Calculated properties

V3Cu2 in I4/mmm, at 3 GPa by r2SCAN -> relative volume change -1.534 %
ZrSiC2 in P3m1, at 5 GPa by r2SCAN -> relative volume change -2.828 %
hexagonal InFeO3, under 6 GPa by r2SCAN (remark: not the ground state) -> relative volume change -2.983 %
Sb2S2Se in R-3m, at 3 GPa by r²SCAN+D3(BJ) -> relative volume change -6.497 %
ZrSe2 in R-3m, under 1 GPa by r²SCAN+D3(BJ) -> relative volume change -3.047 %
Mg3ZnO4 in P-6m2, at 6 GPa by r2SCAN -> relative volume change -3.729 %
Na3Sr3AsSb2 in P-62m, at 6 GPa by r2SCAN -> relative volume change -12.79 %
ordered In2.5Ga0.5S4 in I-4, under 4 GPa by r2SCAN -> relative volume change -8.705 %
SrCa2O3 in P-3m1, under 12 GPa by r2SCAN -> relative volume change -8.735 %
tetradymite-type Sb2SeTe2 in R-3m, under 3 GPa by r²SCAN+D3(BJ) -> relative volume change -7.030 %
ZnSiN2 in R-3m, under 4 GPa by PBEsol -> relative volume change -1.534 %
Cs2Li4Br5Cl in I-42m, at 1.5 GPa by HSE06 -> relative volume change -6.830 %
InGa4PAs4 in R3m, under 2 GPa by HSE06 -> relative volume change -2.630 %
Co4PtNi in P6/mmm, under 3 GPa by r2SCAN -> relative volume change -1.340 %
Mg2ZnN2 in I4/mmm, under 16 GPa by r2SCAN -> relative volume change -10.06 %
Pb3Sn2SeTe4 in I4mm, at 1.5 GPa by r2SCAN -> relative volume change -3.747 %
ScAlN2 in P4/mmm, at 3 GPa by HSE06 -> relative volume change -1.234 %
Na2InGaSe4 in I-4, under 1 GPa by HSE06 -> relative volume change -3.658 %
ordered Hf0.5Ti0.5Au in P4mm, under 2.5 GPa by r2SCAN -> relative volume change -1.569 %
greenockite (CdS), under 6 GPa by r2SCAN -> relative volume change -7.863 %
YVO4 in I4_1/amd, under 1.5 GPa by r2SCAN -> relative volume change -1.043 %
RuCo2Ag in P3m1, under 6 GPa by r2SCAN -> relative volume change -2.947 %
ordered Sn0.375Ge0.25Si0.375 in P3m1, under 1.5 GPa by r2SCAN -> relative volume change -2.353 %
Nb2Pt in I4/mcm, under 3 GPa by r2SCAN -> relative volume change -1.303 %